First-principles data

1. TiTa₂NbCo₈ [Pmm2], neutral V_Ta center (next to 12 Co, 2 Nb and 2 Ta), 24-atom supercell: r2SCAN meta-GGA electronic density of states near the Fermi level (within about 0.4 eV) 1.133 states/eV per atom, spin polarisation in the vicinity of the Fermi level -15.00 %, total magnetic moment per cell 20.08 μB, highest spin magnetic moment among all atomic sites 1.578 μB
2. TiSi2NbC4 [P3m1], neutral C vacancy (next to 1 Si and 3 Ti), 32-atom cell: r2SCAN+rVV10 electronic density of states near the Fermi level (within about 0.4 eV) 0.267 states/eV per atom
3. Sc3NiGa3Si2 [P31m], neutral Ga-on-Si antisite, 27-atom cell: GGA-PBEsol electronic density of states near the Fermi level (within about 0.4 eV) 0.425 states/eV per atom
4. LaCuRuGe₂ [F222]: GGA-PBEsol electronic density of states near the Fermi level (within about 0.4 eV) 0.768 states/eV per atom, G_VRH 41.91 GPa, isotropic Young's modulus in the Voigt–Reuss–Hill (VRH) scheme 112.0 GPa, Voigt-Reuss-Hill Poisson ratio ν_VRH 0.337, longitudinal sound velocity vl (polycrystalline) 4.535 km s⁻¹, transverse wave speed cT in a polycrystalline solid 2.251 km s⁻¹
5. Ti₂TaMo₆ [C2/m], neutral V_Ti center, 27-atom supercell: SG4 electronic density of states near the Fermi level (within about 0.4 eV) 0.853 states/eV per atom
6. MoSiC₂ [R3m]: r2SCAN meta-GGA (remark: doubtful: the average over energy may be far from the value at the Fermi level itself, and can even change the other way) electronic density of states near the Fermi level (within about 0.4 eV) 0.451 states/eV per atom
7. Pd₂Si [P6̄2m], Al_Pd center (11-fold site), x_Al = 8.33%: vdW-DF3-opt2 electronic density of states near the Fermi level (within about 0.4 eV) 0.242 states/eV per atom
8. Sr2Zn4GaSn3 [P-4m2], Sb substituting for Sn (4-fold site), 1 in 12: GGA-PBEsol electronic density of states near the Fermi level (within about 0.4 eV) 0.243 states/eV per atom
9. beta-MoGe₂ [I4/mmm], Hf_Mo center, 1 out of 16: HSE06 hybrid DFT electronic density of states near the Fermi level (within about 0.4 eV) 0.194 states/eV per atom
10. V3Ga2N [P4132], Cl substituting for N, 1 in 4: AM05 electronic density of states near the Fermi level (within about 0.4 eV) 0.737 states/eV per atom
11. IrPd₃Ni₄Si₈ [Cm], neutral Hᵢ center, 32-atom supercell: vdW-DF-C09 electronic density of states near the Fermi level (within about 0.4 eV) 0.298 states/eV per atom
12. HfTa₅C₆ [P4/mmm], neutral V_Ta center (site 1 of 3), 48-atom supercell: HISS electronic density of states near the Fermi level (within about 0.4 eV) 0.216 states/eV per atom
13. ordered Sn₀.₅Ge₆.₅C [Cm]: HSE12s electronic density of states near the Fermi level (within about 0.4 eV) 0.068 states/eV per atom
14. NbTi5Si6 [Immm], neutral N interstitial, 24-atom cell: r2SCAN+SOC electronic density of states near the Fermi level (within about 0.4 eV) 0.507 states/eV per atom
15. CaPt₂Ga₂ [P4/nmm], neutral Pt_Ca center, 30-atom supercell: r2SCAN meta-GGA electronic density of states near the Fermi level (within about 0.4 eV) 0.377 states/eV per atom
16. Nb5Si3 [Fmmm], Y substituting for Nb (site 3 of 3), 1 in 20: r2SCAN+SOC electronic density of states near the Fermi level (within about 0.4 eV) 0.364 states/eV per atom
17. ScMnFe₂C [P4/mmm], Si_C center, 1 out of 8: HSEsol electronic density of states near the Fermi level (within about 0.4 eV) 0.340 states/eV per atom, spin polarisation in the vicinity of the Fermi level -16.73 %, total magnetic moment per cell 34.01 μB, highest spin magnetic moment among all atomic sites 3.202 μB
18. ordered Si₀.₅Ge₀.₁₂₅Sn₀.₃₇₅ [Pmm2]: GGA-PBEsol electronic density of states near the Fermi level (within about 0.4 eV) 0.096 states/eV per atom
19. Ti₄Ga₅Sn [P4/m], Hg_Ga center (next to 5 Ga, 1 Sn and 6 Ti), 1 out of 15: AM05 electronic density of states near the Fermi level (within about 0.4 eV) 0.582 states/eV per atom
20. CoSn₂ [I4/mcm], Cu_Co center, 1 out of 8: HSE06 hybrid DFT electronic density of states near the Fermi level (within about 0.4 eV) 0.347 states/eV per atom
21. ZrIrSn [P6̄2c], Mn_Ir center (10-fold site), 1 out of 12: HSE06 hybrid DFT electronic density of states near the Fermi level (within about 0.4 eV) 0.286 states/eV per atom
22. Y₂Ge₅ [Pmmn]: r2SCAN meta-GGA electronic density of states near the Fermi level (within about 0.4 eV) 0.363 states/eV per atom
23. CoPdNi₂Si₄ [Pm], Pt_Ni center (6-fold site), x_Pt = 25%: mBEEF electronic density of states near the Fermi level (within about 0.4 eV) 0.265 states/eV per atom
24. ZrFeCo₂ [C2/m], neutral V_Zr center (20-fold site), 36-atom supercell: r2SCAN meta-GGA electronic density of states near the Fermi level (within about 0.4 eV) 0.827 states/eV per atom, spin polarisation in the vicinity of the Fermi level -42.18 %, total magnetic moment per cell 42.32 μB, highest spin magnetic moment among all atomic sites 2.903 μB
25. Hf₅ZrC₆ [P3̄m1], neutral V_Hf center (site 1 of 3), 36-atom supercell: GGA-PBEsol electronic density of states near the Fermi level (within about 0.4 eV) 0.291 states/eV per atom
26. Li₃PrSb₂ [P3̄m1], neutral V_Li center (12-fold site), 36-atom supercell: GGA-PBEsol electronic density of states near the Fermi level (within about 0.4 eV) 1.041 states/eV per atom, spin polarisation in the vicinity of the Fermi level 88.92 %, total magnetic moment per cell 11.31 μB, highest spin magnetic moment among all atomic sites 2.075 μB
27. HfNb₂Se₆, two-dimensional (2D) nanosheet: r2SCAN+SOC electronic density of states near the Fermi level (within about 0.4 eV) 0.498 states/eV per atom
28. BaAu₂GaGe [Cmme], In_Ga center, 1 out of 6: r2SCAN+SOC electronic density of states near the Fermi level (within about 0.4 eV) 0.468 states/eV per atom
29. A15 Nb₃Ge, Rh_Ge center, 1 out of 8: BLYP electronic density of states near the Fermi level (within about 0.4 eV) 1.004 states/eV per atom
30. Y₃Ir₂RhZn₃ [P6̄2m], Pd_Ir center, x_Pd = 25%: optPBE-vdW electronic density of states near the Fermi level (within about 0.4 eV) 0.543 states/eV per atom
31. Zr5Ti3N8 [Cmm2]: optPBE-vdW electronic density of states near the Fermi level (within about 0.4 eV) 0.396 states/eV per atom
32. MnRe₃Au₄Ga₈ [Fmm2]: GGA-PBEsol electronic density of states near the Fermi level (within about 0.4 eV) 0.517 states/eV per atom, spin polarisation in the vicinity of the Fermi level -12.95 %, highest spin magnetic moment among all atomic sites 3.094 μB, energy relative to the composition-weighted average of MnAuGa₂ and ReAuGa₂ in their Pmma forms -4.342 meV/atom